Simulation summary

| crystal | space group | functional | remark | formation energy [eV/atom] | experiment |
|---|---|---|---|---|---|
| Ga3AlSeTe5 | Cm | PET-OMat-S (machine-learned potential) | - | -0.39 | - |
| CdRhPdZn | F-43m | PET-MAD-S 1.6 (machine-learned potential) | - | -0.39 | - |
| YScO3 | R32 | optB88-vdW | doubtful: it includes the strain energy of another functional's geometry | -3.86 | - |
| HfIrCu | Cmcm | HSE06 | - | -0.69 | - |
| Ca4TaSbN6 | C2 | HSE06 | - | -0.86 | - |
| Rh3P3I5Br | P31m | vdW-DF2 | - | -0.47 | - |
| Mo4Ir3Pt | Cmm2 | HSE06 | - | -0.37 | - |
| TiNiP | P63/mmc | SCAN | - | -1.00 | - |
| Pt4S3Se2Te3 | P3m1 | optB88-vdW | - | 0.04 | - |
| LaAuSn | P63mc | r²SCAN | - | -0.96 | - |
| Fr2YInI6 | Fm-3m | r²SCAN | - | -1.62 | - |
| Cd2Zn2S3Se | Amm2 | r²SCAN | - | -0.86 | - |
| RbAsTe2 | R3m | PET-MAD-S 1.6+D3(BJ) (machine-learned potential) | - | -0.50 | - |
| cupric oxide | P42/mmc | SCAN+rVV10 | - | -0.79 | CuO (C2/c): formation enthalpy = -156.1 kJ/mol (from enthalpy of combustion of the metal) |
| cadmium metasilicate | Ibam | r²SCAN | - | -2.25 | CdSiO3 (monoclinic, P21/c): formation enthalpy = -1189 kJ/mol (298 K) |
| Ca4As2BrI | R-3m | SevenNet-0 (machine-learned potential) | - | -1.54 | - |
| Y3N2 | R-3m | HSE06 | - | -1.42 | - |
| CuAgAl2C2O2Cl8 | P1 | MACE-MPA-0+D3(BJ) (machine-learned potential) | - | -1.17 | - |
| Al2NP | P3m1 | vdW-DF2 | - | -0.93 | - |
| ZrTiNb2Si2 | P4mm | r2SCAN-L | - | -0.61 | - |
| Ni2ZnGe | P4/mmm | rVV10 | - | -0.17 | - |
| ordered Rb0.5K0.5Br | R-3m | r2SCAN+SOC | - | -2.08 | - |
| ordered HgS0.2Te0.8 | Imm2 | PBEsol | - | -0.15 | - |
| Ti6RhTe2 | P-62m | HSE06 | doubtful: it includes the strain energy of another functional's geometry | -0.59 | - |
| ordered Si0.5Ge0.125Sn0.375 | P-43m | TM | - | 0.13 | - |
| Al2B2PAs3 | Cm | PBEsol | - | -0.07 | - |
| Mo4CoP | I422 | PBEsol | - | -0.30 | - |
| sodium lutetium sulfide | R-3m | PET-OMat-S (machine-learned potential) | - | -1.86 | - |
| Hg3Be5S5Se3 | P3m1 | r²SCAN | - | -0.64 | - |
| Al2Ga2P2BiSb | Pmm2 | PET-OMAD-S (machine-learned potential) | - | -0.17 | - |
| PbZnSe2 | Cm | HSE06 | - | -0.61 | - |
| ScAu2Sb | P4/mmm | HSE06 | doubtful: it includes the strain energy of another functional's geometry | -0.54 | - |